{"compound": "Hf4TiS2Se8", "space_group": "P3m1, no. 156", "method": "PBE+D3(BJ)", "volume [Å³/atom]": 23.0}
{"compound": "Cd4ZnTe5", "space_group": "Imm2, no. 44", "system": "(001) in-plane biaxial strain of -2%", "method": "r2SCAN", "energy relative to the unstrained cell [meV/atom]": 4.154, "mean in-plane stress, positive in tension [GPa]": -0.944}
{"compound": "MgZnO2", "space_group": "R-3m, no. 166", "method": "PBE", "static dielectric constant": 18.2}
{"compound": "Ca2PbHfO6", "space_group": "I4/m", "method": "PET-OMat-S (machine-learned potential)", "remark": "without LO-TO splitting", "highest zone-center phonon frequency [cm-1]": 746}
{"compound": "Er2Fe17C2", "space_group": "C2/m, no. 12", "method": "PBE", "formation energy [eV/atom]": -0.07}
{"compound": "GaAlN2", "space_group": "R3m, no. 160", "method": "PBEsol", "remark": "without LO-TO splitting", "highest zone-center phonon frequency [cm-1]": 707}
{"compound": "VNbO4", "space_group": "P-42_1m, no. 113", "system": "spin-restricted", "method": "PBEsol", "density of states within about 0.4 eV of the Fermi level [states/eV per atom]": 0.722, "energy relative to the ferromagnetic start [meV per V atom]": 265.6}
{"compound": "ZrS2", "space_group": "Pca2_1, no. 29", "method": "PBEsol", "computed band gap [eV]": 0.82, "experiment": "ZrS2 (P-3m1): band gap = 1.7 eV"}
{"compound": "SrPbTi2O6", "space_group": "I-42m", "system": "+3% uniaxial strain along [001]", "method": "PBE", "volume [Å³/atom]": 12.5}
{"compound": "Ni8In2Se", "space_group": "P4/mmm, no. 123", "method": "r2SCAN", "computed band gap [eV]": 0.00}
{"compound": "HfTi3Se8", "space_group": "Cmmm", "system": "on the lattice of HfZr3Se8", "method": "PBEsol", "mean distance to the nearest neighbour [Å]": 2.706, "mean distance from the Ti site to its 8 nearest neighbours [Å]": 2.804}
{"compound": "Au2HgSn", "space_group": "P-6m2", "system": "at 1 GPa", "method": "LDA", "volume [Å³/atom]": 21.5}
{"compound": "LaTiAl2O6", "space_group": "I-42m, no. 121", "system": "under 1.5 GPa", "method": "PBE", "volume [Å³/atom]": 10.2}
{"compound": "Zr2TiNbC2Si2", "space_group": "Pmm2, no. 25", "system": "(010) in-plane biaxial strain of +1.6%", "method": "MS2", "density of states within about 0.2 eV of the Fermi level [states/eV per atom]": 0.521}
{"compound": "Pb6C5Ge", "space_group": "P3m1, no. 156", "method": "LDA", "density of states within about 0.4 eV of the Fermi level [states/eV per atom]": 0.165}
{"compound": "B2 CoAl", "space_group": "Pm-3m", "method": "WC", "formation energy [eV/atom]": -0.62, "experiment": "formation enthalpy = -26.4 kcal/mol, or -0.572 eV/atom (298 K)"}